Simulation summary

| crystal | symmetry | system | functional | remark | calculated band gap [eV] | measured |
|---|---|---|---|---|---|---|
| AlIn | R-3m | - | DFT (PBE) | - | 0.00 | - |
| ZnCl2 | - | sheet, -1% biaxial strain in its plane | HSE06@PBE | - | 6.00 | - |
| rock-salt potassium fluoride | - | +2% uniaxial strain along [001] | PBE+D3(BJ) | - | 6.09 | unstrained KF (rocksalt, Fm-3m): band gap = 10.7 eV |
| NbMoSe₃Te | P3m1, no. 156 | +2% biaxial strain in the (0001) plane, other dimensions held | DFT-LDA | - | 0.00 | - |
| GeSi₃O₈ | Immm, no. 71 | - | HSE06 hybrid DFT | - | 5.79 | - |
| AuAlTeSe | Pmm2, no. 25 | at 6 GPa | PBE+D3(BJ) | - | 0.00 | - |
| PbSiP₂ | R3m, no. 160 | at 4 GPa | PBE0 | - | 0.63 | - |
| LiAsBr₄ | R-3m, no. 166 | - | vdW-DF-C09 | - | 0.00 | - |
| PdAu₄ | C2/m, no. 12 | +1.5% biaxial strain in the (010) plane | DFT (PBEsol) | - | 0.00 | - |
| D019 Fe3Sn | P63/mmc | spins ferromagnetic | DFT (PBE) | - | 0.00 | - |
| Si₃P₄ | P6₃/m, no. 176 | at 4 GPa | mBJ | - | 0.40 | - |
| TaVO₅ | I4mm, no. 107 | - | HSE06 hybrid DFT | - | 1.37 | - |
| InB₂Sb₃ | P-6m2, no. 187 | - | DFT-LDA | - | 0.00 | - |
| Nb₂CrN₃ | P-6m2, no. 187 | - | rSCAN | - | 0.00 | - |
| Ni₂AlSb | P4mm, no. 99 | +3% biaxial strain in the (100) plane | LDA (VWN) | - | 0.00 | - |
| cubic LaAlO3 | Pm-3m | -2% biaxial strain in the (001) plane | DFT (PBE) | - | 3.11 | unstrained LaAlO3 (perovskite, R-3c): band gap = 5.6 eV |
| Cu5AgSn2 | Pmm2 | on the lattice of Cu5NiSn2 | DFT (PBE) | - | 0.00 | - |
| Li₂MnF₅ | C2/c, no. 15 | +2% uniaxial strain along [010], other dimensions held | PBEsol+U | not the ground state | 1.96 | - |
| CdZnW₄O₁₀ | Amm2, no. 38 | - | DFT (PBEsol) | - | 0.00 | - |
| NbCrN2 | Pmm2 | - | r2SCAN meta-GGA | - | 0.00 | - |
| LiInPCl | R3m, no. 160 | - | TASK | - | 1.86 | - |
| Rh₂ZnGe₃ | Fmm2, no. 42 | on the lattice of Rh2CdGe3 | DFT (PBE) | - | 0.00 | - |
| PbRuO₃ | Pm-3m, no. 221 | at 7.5 GPa | r2SCAN meta-GGA | - | 0.00 | - |
| HfSnO₄ | Cmmm, no. 65 | - | DFT (PBEsol) | - | 2.29 | - |
| cubic BaSnO3 | Pm-3m | - | HSEsol | - | 2.44 | band gap = 3.1 eV (perovskite) |
| BiTaS₂ | R-3m, no. 166 | - | DFT (PBE) | - | 0.00 | - |
| Na2ZnSiO4 | Pc | +1.2% biaxial strain in the (001) plane | HSE06@PBE | - | 5.09 | - |
| TiTaC₂ | P6₃mc, no. 186 | - | SCAN | - | 0.00 | - |
| lithium niobate (LiNbO₃) | P4mm, no. 99 | - | GW (G0W0 from PBE) | - | 3.38 | LiNbO3 (R3c): optical gap = 3.7 eV (298 K) |
| Sn₂SbNbO₆ | P4/mmm, no. 123 | - | DFT-LDA | - | 0.00 | - |
| InGaAlN₃ | P3m1, no. 156 | -1.2% uniaxial strain along [0001] | DFT (PBEsol) | - | 0.88 | - |
| Cu₂Ag₅In₃ | Pm, no. 6 | +3% biaxial strain in the (001) plane, other dimensions held | DFT (PBE) | - | 0.00 | - |